- Ni3AuCu2 (#191): DFT-r2SCAN heat of formation 0.31 eV per atom